Simulation summary

Compound  Case  Theory  Remark  Result
chemically disordered fcc Ag<sub>0.917</sub>Mg<sub>0.083</sub>  -  r²SCAN  -  lattice constant a 4.110 Å; mean Ag-Ag bond length 2.907 Å; mean Ag-Mg bond length 2.901 Å; mean Mg-Mg bond length 3.021 Å
Ag at the Σ7 (111) twist grain boundary in fcc Cu  substitutional solute on the Cu site, 0.86 atoms nm⁻²  r²SCAN  the solute changed the boundary's structure  shortest Ag-Cu distance 2.43 Å; Bader charge of the Ag solute -0.12 e; expansion normal to the boundary, relative to the clean one 0.03 Å
non-polar orthorhombic (Pbcn) Hf0.5Zr0.5O2 with S on 3.12% of the anion sites  stress-free, one quasi-random Hf16Zr16O62S2 cell  r2SCAN+rVV10  -  volume per cation site 37.19 Å³
SiCl<sub>4</sub>(ads) on clean Ni(100)  non-dissociative adsorption, θ = 1.04 nm⁻²  r2SCAN+rVV10  this method missed its lab check; at best metastable, as a reacted form is lower in r2SCAN+rVV10  adsorption energy (negative if bound) -0.71 eV